| Formula | Space group | Method | Result | lab value |
|---|---|---|---|---|
| PtS<sub>6</sub>Cl<sub>2</sub> | #2 | HSE06 hybrid DFT | calculated direct band gap 2.63 eV; calculated band gap with SOC 2.57 eV; calculated direct gap E<sub>g</sub>,dir with spin-orbit coupling included 2.62 eV | - |
| Tl<sub>4</sub>RhSbCl<sub>12</sub> | #123 | r2SCAN+rVV10 shifted to the HSE06 gap | ordinary refractive index at 589 nm 2.28; index of refraction along c at a wavelength of 589 nm 1.65 | - |
| Y4NiAl12 | Im-3m | r2SCAN meta-GGA | DOS(E<sub>F</sub>) 0.28 per eV per atom | - |
| CaGa<sub>2</sub> | #194 | r2SCAN meta-GGA | ε<sub>2</sub>^inter(3 eV) 14; ε<sub>2</sub>^inter(5 eV) 5.7 | - |
| CuAuF<sub>4</sub> | #2 | r2SCAN meta-GGA | average Bader volume of Cu 9.7 Å³; average Bader volume of Au 18.6 Å³; average Bader volume of F 13.7 Å³ | - |
| Ba<sub>3</sub>ScBi<sub>3</sub> | #14 | r2SCAN + SOC | spin splitting of the valence band 0.00 meV; α (VB spin splitting) 0.00 eV Å; spin-splitting energy ΔE (CB) 0.00 meV; spin-splitting parameter α of the conduction band 0.00 eV Å | - |
| NiZnGa<sub>2</sub> | #63 | r2SCAN meta-GGA | ⟨q<sub>Bader</sub>⟩(Ni) -0.56 e; ⟨q<sub>Bader</sub>⟩(Zn) 0.27 e; ⟨q<sub>Bader</sub>⟩(Ga) 0.15 e | - |
| LiAg2VO4 | I-4 | r2SCAN meta-GGA | E<sub>hull</sub> 10 meV/atom; atomisation energy per atom 4.60 eV per atom; mass density 5.34 g cm⁻³ | - |
| BaCu6Ge2S8 | Pbcm | r2SCAN meta-GGA | density-of-states mass of conduction electrons 0.23 m₀; effective conduction band density of states (300 K) 2.8e+18 cm⁻³; spacing of the two lowest CBs 0.31 eV; effective mass (holes) 2.1 m₀; hole density-of-states effective mass 2.6 m₀; N<sub>V</sub> (300 K) 1e+20 cm⁻³ | - |
| LaRh3Sn2 | Imma | r2SCAN meta-GGA | real relative permittivity (n² − k²) at 633 nm -4.4; imaginary part of the relative permittivity at 633 nm 18 | - |
| ZnV<sub>2</sub>Te<sub>4</sub> | #141 | r2SCAN + SOC | magneto-crystalline anisotropy energy density K<sub>MCA</sub> -2.20 MJ/m³; MAE -1.3 meV per magnetic atom; spin magnetisation 0.26 T | - |
| CuAu | Pmma | r2SCAN meta-GGA | ΔH<sub>f</sub> -0.05 eV per atom | CuAu (phase not stated): formation enthalpy -4.46 kcal/mol (298.15 K) |